Calculated properties

Si in Fd-3m, interstitial Ni in the core of the full 60° dislocation, Burgers vector 1/2⟨110⟩, line along ⟨110⟩, glide plane (111), core structure: glide set, with a 5/7 ring and its core atoms paired along the line, one defect per 15.4 Å of line | HSE06 on r2SCAN geometries (remark: the same calculation in r2SCAN missed its lab check) | binding energy to the dislocation (positive if they attract, Fermi level 0.23 eV above the valence band) 0.40 eV | binding energy to the dislocation (positive if they attract, Fermi level 0.73 eV above the valence band) 0.40 eV
α-In2Se3-type monolayer In2S2Se (S-In-S-In-Se, bottom to top), vs. polar structure (tetrahedral metal below), AbCaB phase with octahedral metals and centred middle anion, lattice fixed to that of the polar structure | PBEsol (remark: not checked against measurements) | energy relative to the polar form 86.33 meV per 5-atom cell
shorted FeCAP made of (001)-oriented Pca21 HfO2 and Mo(110) electrodes, 8 cation planes thick, bcc Mo strained to fit the film, abrupt single-domain model, polarization counted from cubic fluorite, with 1 O removed for each outermost cation at its top interface, polarized toward the top interface | r2SCAN+rVV10 (remark: not checked against measurements) | out-of-plane polarization in the film's middle as a share of the bulk's 81 %
amorphous indium gallium zinc oxide with an atomic ratio of In:Ga:Zn = 1:1:2, O atom (bonded to 2 Ga and 1 Zn at 1.85 to 1.89 Å), quenched sample no. 8, free of defects | r2SCAN with semicore states (remark: such values missed their lab check; a learned potential made the glass) | quadrupole coupling C_Q of ¹⁷O 5.39 MHz
Ti in P63/mmc, freestanding 1.16 nm (0001) film, number of atomic layers N = 5 | RPBE on rescaled r2SCAN geometries (remark: functionals differ widely on its moments) | largest atomic magnetic moment 0.71 μB | lowest atomic magnetic moment (negative if opposed to the largest) -0.71 μB | net sum of the atomic magnetic moments (per 5-atom cell) 0.00 μB
Al3YN4 in Cm, Re atom occupying an Y lattice site (ReY), ordered alloy, chemical potentials referenced to the elemental phases | HSE06 (remark: a hybrid suits this metal reservoir poorly; not checked against measurements) | formation energy with Fermi level in mid gap 3.61 eV | most stable charge with Fermi level in mid gap 2 e | formation energy with Fermi level at valence band top (charge +4) -1.41 eV | formation energy with Fermi level at valence band top (charge +3) -1.17 eV | formation energy with Fermi level at valence band top (charge +2) -0.12 eV | formation energy with Fermi level at valence band top (charge +1) 1.76 eV
B4C in Cm, interstitial Pd (Pd_i) | HSE06 (remark: a lower state may be missing; less sure for a partly filled d or f shell; the host's gap may be too narrow; this method missed its lab check) | transition level above valence band (+1/0) 0.68 eV | transition level below conduction band (+1/0) 3.13 eV | transition level above valence band (0/-2) 3.33 eV | transition level below conduction band (0/-2) 0.48 eV
clean (010)-oriented β-Ga2O3 surface, etch step *OH + *OH → *O + H2O(g) (H2O forming from OH and a neighbouring OH; once the site has reacted with 2 HF), in-plane cell area of 1.37 nm² | r2SCAN+rVV10 (remark: the surface is metastable, as it has a lower form) | highest occupied level of the slab (after the step, with any gaseous product gone, relative to vacuum) -6.98 eV | lowest unoccupied level of the slab (after the step, with any gaseous product gone, relative to vacuum) -5.16 eV | change in the cell's outward dipole (after the step, with any gaseous product gone, from the surface before the step) -0.46 e Å